Computed values

Within HSE06, a thin film exposing the (100) face of Ba2 H1 I1 O1 (approximately 12 Å thick, indexed in the ordered unit cell, with Pb on the outermost Ba sites) is found to have an ionization potential of 5.1 eV.
Within SOGGA, a (110)-oriented surface of VCrFe2 intermetallic (No. 216) (8.0 Å thick) is found to have a work function of 4.9 eV.
PbFCl-type CeOCl (P4/nmm) was studied in PBEsol, where its lattice constant a equals 3.980 Å, its lattice constant c equals 6.817 Å, its density equals 5.891 g/cm³, its mean distance to the nearest neighbour equals 2.583 Å and its shortest distance between two atoms equals 2.330 Å. As measured, CeOCl (P4/nmm) has a = 4.08, c = 6.831 Å (PbFCl type) and a density of 5.5 g/cm³ (tetragonal).
Within r²SCAN, a neutral Se monovacancy in Cd4 Se1 Te3 (No. 115) (vs. pure elements, 32 atoms/cell) (remark: doubtful: it includes the strain energy of another functional's geometry) is found to have a defect formation energy of 2.8 eV.
The (110) surface of FePt5Zn4 (P4/mmm) (4.0 Å film) was studied in r2SCAN+rVV10, where its work function equals 5.0 eV.
Within PBEsol, a (10-10)-oriented surface of Mn2Ge (manganese germanide) (No. 194) (3.6 Å thick) is found to have a work function of 4.4 eV.
An Au-for-Si substitution (site 2 of 2) in alpha-strontium metasilicate (No. 15) (1 out of 6) was studied in PBEsol, where its calculated widest gap near the Fermi level equals 2.555 eV and its calculated gap between filled and empty levels equals 0.228 eV.
A neutral Co monovacancy in a sheet of CoCl3 (cobalt trichloride) (periodic cell with 32 atoms) was studied in LDA (remark: doubtful), where its work function equals 6.9 eV.
Within DD-r2SCANH, O substituting for S (site 2 of 3) in In6TeS3Se2 (P3m1) (1 in 9) (remark: doubtful) is found to have a calculated widest gap near the Fermi level of 0.900 eV and a calculated gap between filled and empty levels of 0.900 eV.
Within HSE12s, a (001)-oriented surface of GdVO4 (gadolinium orthovanadate) (No. 88) (11.3 Å thick) is found to have an electron affinity of 3.9 eV.
Within PET-MAD-S 1.6 (machine-learned potential), Zr5Ti3Se8 (zirconium titanium selenide) (No. 8) is found to have a bulk modulus of 100 GPa.
Within HSE06, βII-lithium manganese orthosilicate is found to have a calculated widest gap near the Fermi level of 4.361 eV, a calculated gap between filled and empty levels of 4.361 eV and a largest spin moment on one atom of 4.293 μB.
Within PBEsol, the (001) surface of TiGeO4 (P21/c) (9.8 Å film) is found to have an electron affinity of 4.9 eV.
Mg3CdTa2Pd18 intermetallic (No. 107) was studied in HSE06, where its density of states within about 0.4 eV of the Fermi level equals 0.440 states/eV per atom.
Within PBEsol, Fe2 La3 N3 P2(100) surface (No. 139) (5.6 Å thick) (remark: doubtful: the cells may differ in a second way, such as a distortion that only some of them made, so their differences needn't come from the stated change) is found to have a work function of 3.0 eV.
An Au-for-Zn substitution in Cd3 S3 Te1 Zn1 (No. 156) (1 out of 4) was studied in r2SCAN+rVV10 (remark: doubtful: the moment doesn't fit the electron count, so bands are partly filled on this k-mesh), where its net spin moment of the cell equals 0.555 μB and its largest spin moment on one atom equals 0.105 μB.